YbGd2In3 (space group P-3m1) by PET-OMat-S (machine-learned potential) (remark: doubtful: the cell and its end members may not have kept one structure) => mixing energy relative to YbIn and GdIn in the Pm-3m structure -0.328 meV/atom